formula  theory  shortest bond from adsorbate C to surface Rh [Å]  C-C bond length within the adsorbate [Å]  C-H bond length within the adsorbate [Å]
adsorbed CH2C on Rh(100)  rev-vdW-DF2  2.09  1.42  1.10